At the TASK level, N-vacancy defect near the interface between Al2O3 and GaN(0001) (1.5 Å into the GaN from interface 1 (Ga-face (0001) GaN against Al2O3), site bonded to 4 Ga) (remark: one site in one model; a metastable level in HSE06; the same calculation in HSE06 missed its lab check) shows a transition level above valence band of GaN (0/-1) of 2.29 eV. At the r²SCAN level, interstitial H near the interface of SiO2 on GaN(1-100) (5.7 Å into the GaN from interface 1, bonded to 1 Ga + 1 N at charge +1, bonded to 3 Ga at charge -1) (remark: one site in one model; one charge is only metastable; the H stays a proton, with its electrons on the stack's own atoms; the same calculation in HSE06 missed its lab check) shows a transition level above valence band of GaN (+1/0) of 2.69 eV. At the TASK level, H_i near the Si3N4/GaN interface, both polar faces of GaN (5.4 Å into the GaN from interface 2, the N face, (000-1), of GaN against Si3N4, bonded to 1 Ga + 1 N at charge +1, bonded to 3 Ga at charge -1) (remark: one site in one model; the same calculation in HSE06 missed its lab check) shows a transition level above valence band of GaN (+1/-1) of 2.33 eV. According to TASK, an H interstitial near the interface of pseudomorphic Al0.25Ga0.75N with GaN(0001) (0.1 Å into the Al0.25Ga0.75N from interface 2, the N face, (000-1), of GaN against Al0.25Ga0.75N, bonded to 1 Ga + 1 N at charge +1, bonded to 1 Al + 2 Ga at charge -1) (remark: one site in one model; one charge is only metastable; the same calculation in HSE06 missed its lab check) has a transition level above valence band of GaN (+1/0) of 3.32 eV.